Computed values

According to G0W0 with spin-orbit coupling, Zn2CaAsP in P3m1 has a computed band gap Eg of 1.6 eV.